First-principles data

Lu$_{4}$Zr$_{3}$O$_{12}$ in P$\bar{1}$, No. 2 by r2SCAN → bulk modulus 176 GPa
Ba3Lu4O9 in R3 by r2SCAN → bulk modulus 120 GPa
Ca4YO5 in I4/m by r2SCAN → bulk modulus 125 GPa
ordered CsInTe$_{0.5}$S$_{1.5}$ in Cm, No. 8 by r²SCAN+rVV10 → bulk modulus 16 GPa